Simulation summary

| compound | system | theory | remark | adsorption energy E_ads (negative = exothermic) [eV] |
|---|---|---|---|---|
| Mo(C6H6)2 adsorbed on amorphous SiO2 with 4.1 F per nm² | coverage 0.69 per nm², intact | rev-vdW-DF2//r2SCAN+rVV10 | not checked against measurements; one small patch, and a learned potential made the glass; the surface is metastable, as it has a lower form | -0.54 |